## Rb2PdF6 [P-3m1]
DFT (PBEsol) results
remark: doubtful
conduction-band effective mass: 3.84 m₀

## Hf2SnTiO8 [Cmm2]
r2SCAN+D3(BJ)-ATM results
conduction-band effective mass: 1.21 m₀

## KBaSeCl [P4/mmm]
DFT (PBEsol) results
conduction-band effective mass: 0.45 m₀

## CaNbNO₂ [P4mm]
DFT (PBEsol) results
remark: doubtful
conduction-band effective mass: 0.60 m₀

## Cd₃BeS₂Se₂ [R3m]
DFT (PBEsol) results
conduction-band effective mass: 0.12 m₀

## CaAl₂Te₄ [P4/nbm]
TASK results
conduction-band effective mass: 0.40 m₀

## Li2SnMg2Te4 [C2/m]
DFT (PBEsol) results
conduction-band effective mass: 0.67 m₀

## I₄Br₃F [Imm2]
r2SCAN+D3(BJ) results
conduction-band effective mass: 0.84 m₀

## Sr₂HFCl₂ [P4̄m2]
r2SCAN meta-GGA results
conduction-band effective mass: 0.53 m₀

## NaGaSe2 [R-3m]
DFT (PBEsol) results
conduction-band effective mass: 0.32 m₀

## KRb₂P [Fm3̄m]
DFT (PBEsol) results
conduction-band effective mass: 0.14 m₀

## KBiSSe [R3m]
DFT (PBEsol) results
conduction-band effective mass: 0.20 m₀

## PbZn₃S₄ [P4̄3m]
DFT (PBEsol) results
conduction-band effective mass: 0.32 m₀

## Sc₂Ga₃N₅ [Imm2]
DFT (PBEsol) results
remark: doubtful
conduction-band effective mass: 0.79 m₀

## Cd₆ZnS₂Se₅ [R3m]
HSE06 hybrid DFT results
conduction-band effective mass: 0.13 m₀

## Sr2CdB2O6 [C2/m]
HISS results
conduction-band effective mass: 0.47 m₀